Computed values

crystal & space group & case & method & remark & surface energy [J/m2] \\
\hline
CoAl6 & No. 63 & (112) facet, no spin & r²SCAN+rVV10 & perhaps lowered by a distortion & 1.22 \\
Nb3Ni & No. 223 & (111) facet, no spin & DFT (r2SCAN) & - & 2.43 \\
Sc4ZrO & No. 15 & (20-1) facet & DFT (r2SCAN) & - & 1.41 \\
CuGeSiP3 & No. 8 & (20-1) facet & DFT (r2SCAN) & - & 0.83 \\
calcite-type GaBO3 & - & (10-14) facet & DFT (r2SCAN) & - & 0.87 \\
Mg4AgZn & I422 & (332) surface & DFT (r2SCAN) & - & 0.87 \\
K3Nb(O2)4 & I-42m & (001) surface & DFT (r2SCAN) & - & 0.37 \\
La3ZnO & No. 63 & (130) facet & DFT (r2SCAN) & - & 0.78 \\